Calculated properties

Compound; Space group; System; Method; Remark; Substitution energy [eV]
orthorhombic perovskite KMnF₃; Pnma; substitutional Cd on the Mn site, 1 in every 8 substituted; DFT-HSE06; "not the ground state; doubtful: two programs disagree under PBEsol"; 1.92
SnPtS3Se; Cm; P substituting for Se (next to 3 Sn), 1 in 6; vdW-DF-cx; doubtful: it includes the strain energy of another functional's geometry; 1.66
Pd₃Pb₂Se₂; R-3m; substitutional Sn on the Pb site (6-fold site), 1 in every 8 substituted; DFT-r2SCAN; -; 0.21
Cu3PS4; Pmn21; Te substituting for Cu (site 1 of 2), 1 in 12; DFT-PBEsol; -; 2.89
NiCo₂S₄; I4₁/amd; substitutional Fe on the Ni site, 1 in every 4 substituted; PET-OMat-S (machine-learned potential); -; 0.36
In₂Ga₆Se₇S; P3m1; substitutional As on the Se site (site 3 of 7), 1 in every 21 substituted; DFT-r2SCAN; doubtful: it includes the strain energy of another functional's geometry; 1.59
perovskite SrFeO₃; -; substitutional Zn on the Fe site, 1 in every 8 substituted; DFT-r2SCAN; doubtful; 1.54
double perovskite Ba₂UZnO₆; -; substitutional Os on the U site, 1 in every 4 substituted; DFT-HSE06; doubtful: it includes the strain energy of another functional's geometry; 10.09
Th3P4-type Hf₃N₄; -; substitutional Sb on the Hf site, 1 in every 12 substituted; DFT-PBEsol; -; 7.11
NbPd₂Al₃; P4/mmm; substitutional Hf on the Nb site, 1 in every 4 substituted; DFT (LDA); doubtful: it includes the strain energy of another functional's geometry; -0.34
Nb₃Al₂C; P4₁32; substitutional Ni on the Al site, 1 in every 8 substituted; SOGGA; -; -0.01
L12 VCo₃; -; substitutional Pt on the Co site, 1 in every 24 substituted; DFT-PBEsol; -; -0.31
Ag₂HPS₄; P1; substitutional Si on the P site, 1 in every 4 substituted; DFT (LDA); doubtful: it includes the strain energy of another functional's geometry; -0.66
ScZr₄; C2/m; substitutional Ti on the Zr site, 1 in every 24 substituted; MACE-MPA-0 (machine-learned potential); -; 0.22
infinite-layer CaCuO₂; -; substitutional Ga on the Cu site, 1 in every 8 substituted; BEEF-vdW; -; -1.79
Y₂IrSi₂; C2/m; substitutional Zn on the Si site (next to 1 Ir, 1 Si and 7 Y), 1 in every 12 substituted; DFT-PBEsol; -; 1.25